DFT results

Task: estimate the HSE06 result for Y on Al's site next to a vacancy of Al in wurtzite AlN (space group P63mc) (charge 0, spin 3/2, about Cs symmetry, nucleus: Al with 4 N at 1.87 to 1.88 Å, 1.88 Å from the atom with the most spin, mean of 2 alike) (remark: the sign means little, as η is near 1).
Answer: e²qQ/h of ²⁷Al 2.76 MHz and quadrupole asymmetry parameter 1

Q: What does r2SCAN on HSE06 geometries give for the Mg_Al–Ge_Al center in alpha-Al2O3 (space group R-3c, no. 167) (charge -1, spin 1/2, about C3 symmetry, nucleus: Al with 6 O at 1.84 to 1.99 Å, 3.5 Å from the atom with the most spin, mean of 3 alike) (remark: this charge is never the stable one)?
A: The e²qQ/h of ²⁷Al is 2.18 MHz and the N↑ − N↓ in the atom's Voronoi cell is 0.002 electrons.

Q: What does DD-PBE0 on HSE06 geometries give for Ag on Zn's site next to Al on Zn's site in wurtzite ZnO (space group P63mc) (charge +1, spin 1/2, about C1 symmetry, nucleus: Al with 4 O at 1.75 to 1.79 Å, part of the defect, 3.46 Å from the atom with the most spin)?
A: The e²qQ/h of ²⁷Al is -3.14 MHz and the N↑ − N↓ in the atom's Voronoi cell is 0.000 electrons.